{"formula": "bare (111)-oriented platinum surface", "case": "ordered monolayer of the sulfonic acid C8H18O3S (R-SO3H → RSO3* + ½ H2, R = octyl), coverage 3.75 molecules nm⁻², 1 per surface cell", "xc": "rev-vdW-DF2", "remark": "this kind of calculation missed its lab check", "monolayer thickness (top atom of the uncoated surface to top atom of the molecules, excluding H) [Å]": 10.2}
{"formula": "bare (111)-oriented silver surface", "case": "ordered monolayer of the phosphonic acid C12H11O3P (R-PO(OH)2 → RPO3H* + ½ H2, R = biphenyl-4-yl), coverage 4.63 molecules nm⁻², 2 per surface cell", "xc": "rev-vdW-DF2", "remark": "this kind of calculation missed its lab check", "monolayer thickness (top atom of the uncoated surface to top atom of the molecules, excluding H) [Å]": 11.7}
{"formula": "uncoated NiAl(110) substrate", "case": "ordered monolayer of the alkyne C8H6 (R-C≡CH → RCC* + ½ H2, R = phenyl), coverage 4.33 molecules nm⁻², 2 per surface cell", "xc": "rev-vdW-DF2", "remark": "this kind of calculation missed its lab check", "monolayer thickness (top atom of the uncoated surface to top atom of the molecules, excluding H) [Å]": 5.7}
{"formula": "bare rutile GeO2(110)", "case": "ordered monolayer of the amine C18H39N (R-NH2 → RNH2*, R = octadecyl), 3.74 molecules per nm², 2 per cell", "xc": "rev-vdW-DF2", "remark": "this kind of calculation missed its lab check; sensitive to the slab's thickness", "monolayer thickness (top atom of the uncoated surface to top atom of the molecules, excluding H) [Å]": 16.5}
{"formula": "bare tetragonal SrTiO3(001), TiO2-ended", "case": "ordered monolayer of the carboxylic acid C11H5F17O2 (R-COOH → RCOO* + H*, R = 1H,1H,2H,2H-perfluorodecyl, H* on a surface anion), 3.3 molecules per nm², 1 per cell", "xc": "rev-vdW-DF2", "remark": "this kind of calculation missed its lab check", "monolayer thickness (top atom of the uncoated surface to top atom of the molecules, excluding H) [Å]": 14.5}
{"formula": "bare wurtzite ZnO(10-10)", "case": "ordered monolayer of the carboxylic acid C13H26O2 (R-COOH → RCOO* + H*, R = dodecyl, H* on a surface anion), 2.98 molecules per nm², 1 per cell", "xc": "rev-vdW-DF2", "remark": "this kind of calculation missed its lab check", "monolayer thickness (top atom of the uncoated surface to top atom of the molecules, excluding H) [Å]": 10.6}
{"formula": "bare Ta(110)", "case": "ordered monolayer of the thiol C6H5F9S (R-SH → RS* + ½ H2, R = 1H,1H,2H,2H-perfluorohexyl), 3.26 molecules per nm², 1 per cell", "xc": "rev-vdW-DF2", "remark": "this kind of calculation missed its lab check", "monolayer thickness (top atom of the uncoated surface to top atom of the molecules, excluding H) [Å]": 9.3}